Computed values

Compound	Space group	Theory	Result
HfSc₃Ag₃Se₈	R3̄m	r2SCAN	energy offset between the first and second valence bands 0.00 eV
Ta₂NiZn₂O₈	C2/c	r²SCAN+U shifted to the HSE06 gap	refractive index for 589 nm light polarised at an angle of 19° to the a-axis 2.09; refractive index nb at 589 nm 2.10; refractive index n for 589 nm light polarised at 18° to the c axis 2.13